Computed values

| crystal | case | theory | remark | ε11^S (static, ⊥ c) | static k value along c at fixed strain |
|---|---|---|---|---|---|
| wurtzite AlN co-doped with Mg (16.7% of cation sites) and V (8.33% of cation sites) | fully relaxed, single Al36Mg8V4N48 SQS | r²SCAN+rVV10 | - | 9.21 | 10.94 |
| wurtzite GaN with Hf on 6.25% of the cation sites and compensating vacancies on 2.08% of the cation sites | stress-free, one quasi-random Ga44Hf3N48 cell | r²SCAN+rVV10 | not checked against measurements | 9.95 | 11.31 |